Calculated properties

C<sub>13</sub>H<sub>4</sub>BF<sub>10</sub>NO<sub>2</sub>S (space group P-1); r2SCAN+rVV10; electrons per atom (filled shells, F 2p) 5.2; band centre from the valence band top (filled shells, F 2p) -5.91 eV